First-principles data

Compound, Case, Functional, Remark, Result
gas-phase reaction Pd(CO)4 → Pd(CO)3 + CO, -, a collision-limit estimate on CCSD(T)//PBE0-D3(BJ), not checked against measurements; at the collision or kT/h limit, upper limit of log10 k∞ (k∞ in s⁻¹) at 200 °C 13.0; upper limit of log10 k∞ (k∞ in s⁻¹) at 300 °C 13.1
gas-phase reaction HfEt4 → HfEt3 + Et, -, a collision-limit estimate on PBE0-D3(BJ), not checked against measurements, upper limit of log10 k∞ (k∞ in s⁻¹) at 200 °C -14.0; upper limit of log10 k∞ (k∞ in s⁻¹) at 300 °C -8.2; upper limit of log10 k∞ (k∞ in s⁻¹) at 400 °C -4.1
gas-phase reaction MoCl5(NCO) → MoCl5 + NCO, -, a collision-limit estimate on CCSD(T)//PBE0-D3(BJ), not checked against measurements, upper limit of log10 k∞ (k∞ in s⁻¹) at 200 °C 2.1; upper limit of log10 k∞ (k∞ in s⁻¹) at 300 °C 5.0; upper limit of log10 k∞ (k∞ in s⁻¹) at 400 °C 7.1
gas-phase reaction BCl2(dmae) → BCl2 + dmae, dmae: 2-dimethylaminoethoxo, a collision-limit estimate on ωB97M(2)//PBE0-D3(BJ), not checked against measurements, upper limit of log10 k∞ (k∞ in s⁻¹) at 200 °C -48.4; upper limit of log10 k∞ (k∞ in s⁻¹) at 300 °C -36.3; upper limit of log10 k∞ (k∞ in s⁻¹) at 400 °C -27.8
gas-phase reaction Pd(EtCp)2 → Pd(EtCp) + EtCp, -, a collision-limit estimate on ωB97M(2)//PBE0-D3(BJ), not checked against measurements; a ground state's spin is unsure, upper limit of log10 k∞ (k∞ in s⁻¹) at 200 °C -9.1; upper limit of log10 k∞ (k∞ in s⁻¹) at 300 °C -3.9; upper limit of log10 k∞ (k∞ in s⁻¹) at 400 °C -0.3
the gas-phase reaction Ta(OH)2 → Ta(OH) + OH, -, a collision-limit estimate on r2SCAN-D4//PBE0-D3(BJ), not checked against measurements; a ground state's spin is unsure; spin-orbit coupling is treated only roughly, upper limit of log10 k∞ (k∞ in s⁻¹) at 200 °C -46.5; upper limit of log10 k∞ (k∞ in s⁻¹) at 300 °C -35.4; upper limit of log10 k∞ (k∞ in s⁻¹) at 400 °C -27.6
gas-phase reaction [W(OH)5]2 → 2 W(OH)5, -, a collision-limit estimate on PBE0-D3(BJ), not checked against measurements; a ground state's spin is unsure, upper limit of log10 k∞ (k∞ in s⁻¹) at 200 °C 10.3; upper limit of log10 k∞ (k∞ in s⁻¹) at 300 °C 12.1
gas-phase reaction Rh(acac)(C2H4)2 → Rh(acac)(C2H4) + C2H4, acac: acetylacetonato, a collision-limit estimate on PBE0-D3(BJ), not checked against measurements, upper limit of log10 k∞ (k∞ in s⁻¹) at 200 °C 0.0; upper limit of log10 k∞ (k∞ in s⁻¹) at 300 °C 3.3; upper limit of log10 k∞ (k∞ in s⁻¹) at 400 °C 5.6
the gas-phase reaction [In(NH2)3]2 → 2 In(NH2)3, -, a collision-limit estimate on PBE0-D3(BJ), not checked against measurements, upper limit of log10 k∞ (k∞ in s⁻¹) at 200 °C -2.1; upper limit of log10 k∞ (k∞ in s⁻¹) at 300 °C 1.6; upper limit of log10 k∞ (k∞ in s⁻¹) at 400 °C 4.3
gas-phase reaction Ti(C5Me5)Cl3 → Ti(C5Me5)Cl2 + Cl, -, a collision-limit estimate on CCSD(T)//PBE0-D3(BJ), not checked against measurements, upper limit of log10 k∞ (k∞ in s⁻¹) at 200 °C -23.9; upper limit of log10 k∞ (k∞ in s⁻¹) at 300 °C -16.7; upper limit of log10 k∞ (k∞ in s⁻¹) at 400 °C -11.7
the gas-phase reaction MoO2Cl2(NHMe2) → MoO2Cl2 + HNMe2, -, a collision-limit estimate on ωB97M-V//PBE0-D3(BJ), not checked against measurements, upper limit of log10 k∞ (k∞ in s⁻¹) at 200 °C 8.9; upper limit of log10 k∞ (k∞ in s⁻¹) at 300 °C 10.7; upper limit of log10 k∞ (k∞ in s⁻¹) at 400 °C 11.8
the gas-phase reaction SiCpF3 → SiCpF2 + F, -, a collision-limit estimate on ωB97M-V//PBE0-D3(BJ), not checked against measurements, upper limit of log10 k∞ (k∞ in s⁻¹) at 200 °C -57.1; upper limit of log10 k∞ (k∞ in s⁻¹) at 300 °C -44.1; upper limit of log10 k∞ (k∞ in s⁻¹) at 400 °C -34.9